Computed values

We ran r2SCAN meta-GGA on A15 AuZr3 (space group Pm-3n) (-3% biaxial strain in the (110) plane) and found that its density of states within about 0.2 eV of the Fermi level is 0.936 states/eV per atom, its energy relative to the unstrained cell is 24.93 meV/atom and its mean in-plane stress, positive in tension is -6.876 GPa.
We ran HSE06+D3(BJ) on C5H7N11O6 (space group P-1) (remark: doubtful: the cell isn't fully relaxed) and found that its mean electron mass is 4.40 m_e.
We ran SevenNet-l3i5 (machine-learned potential) on BaAl2Ti2O8 (space group P-3) and found that its volume is 16.9 Å³/atom.
Experimentally, Te (P3121) has a bulk modulus of 23 GPa (298 K). We ran WC on Te (tellurium) (space group Pm-3m) and found that its bulk modulus is 59 GPa.
We ran HISS on L21 AlCu2Ti and found that its theoretical band gap is 0.00 eV.
We ran r2SCAN-L on CuInSn (space group P42/mmc) and found that its theoretical band gap is 0.00 eV.
We ran HSE06 hybrid DFT on CdCsF5Rb2 (space group Immm) (-2.25% biaxial strain in the (100) plane, other dimensions held) and found that its theoretical band gap is 6.39 eV.
We ran PET-OMat-S (machine-learned potential) on Ag2As2AuK3 (space group P2/c) and found that its volume is 28.9 Å³/atom.